TiPtSe2Te2, nanosheet, ε = +4% along the shortest lattice translation, zero transverse strain by DFT-LDA -> calculated band gap 0.00 eV
Sr2TiZrO6 (P4/mmm) by r²SCAN -> calculated band gap 2.81 eV
AlB3N4 (Imm2) by r²SCAN+D3(BJ) -> mean atomic volume 10.3 A^3/atom
Al3NAs2 (P3m1) by GGA-PBE -> mean atomic volume 18.9 A^3/atom